DFT results

r2SCAN gives low quartz (SiO2) a cell parameter a of 4.925 Å, a c of 5.423 Å, a volumetric mass density of 2.627 g/cm^3, a mean nearest-neighbor separation of 1.612 Å, a minimum distance from O to its nearest neighbors of 1.612 Å and a longest center-to-vertex distance in the O coordination polyhedron of 1.617 Å. In the lab, it shows a = 4.9, c = 5.397 Å (α-quartz, single crystal) and a density of 2.648 g/cm³ (α-quartz).
mBJ gives Tl2NbIO6 (R3m) a directional harmonic mean hole mass ⟨1/m_h*⟩⁻¹ of 1.006 m_0.
rVV10 gives CdPbTe2 (No. 156) (remark: without LO-TO splitting) a highest optical phonon frequency at Γ of 157 cm⁻¹.
HSE06 gives BiCu2LaO2Te2 (No. 99) a calculated energy band gap of 0.7 eV.
r2SCAN predicts that KCuS (Cmcm) has a ΔE_f of -0.9 eV atom⁻¹.
r2SCAN gives Au3AgCu2 (P4/mmm) a calculated energy band gap of 0.0 eV.
r2SCAN gives ZnSrOTe (No. 186) a ΔE_f of -1.8 eV atom⁻¹.
PET-MAD-S 1.6 (machine-learned potential) predicts that Mg3TiRh4 (R-3m) has a stiffness matrix element C44 of 81.48 GPa, a Poisson's ratio ν_H in the Hill approximation of 0.261, a longitudinal sound velocity v_l (polycrystalline) of 5.663 km/s, a transverse acoustic velocity v_T in polycrystalline form of 3.221 km/s and a θ_D^el of 436.9 K.